| crystal | space group | case | functional | remark | ⁷³Ge isotropic HF parameter a [MHz] | ⁷³Ge axial hyperfine parameter b (defined by A∥ = a + 2b) [MHz] |
|---|---|---|---|---|---|---|
| diamond-cubic Ge | Fd-3m | P on Ge's site next to a vacancy of Ge, at the measured lattice, charge -2, spin 1/2, about Cs symmetry, nucleus: Ge with 4 Ge at 2.45 to 2.46 Å, 4.29 Å from the atom with the most spin, mean of 2 alike | r2SCAN on HSE06 geometries | probably depends on the cell's size; sensitive to the k-mesh; the isotropic part lacks core polarization | -5.20 | -1.25 |